Simulation summary

We ran HISS on interstitial Rh (Rh_i) in monoclinic HfO2 [P2_1/c] (μ_tot(q = +3) = 0 μB, μ_tot(q = +2) = 1 μB) (remark: an unsure charge correction) and found that its mass-weighted displacement ΔQ between the charge states (+3/+2) is 4.24 amu^½ Å and its largest displacement of an atom between the charge states (+3/+2) is 0.50 Å.
We ran HISS on interstitial Zn (Zn_i) in Si-I (μ_tot(q = +2) = 0 μB, μ_tot(q = +1) = 1 μB) and found that its mass-weighted displacement ΔQ between the charge states (+2/+1) is 0.28 amu^½ Å and its largest displacement of an atom between the charge states (+2/+1) is 0.01 Å.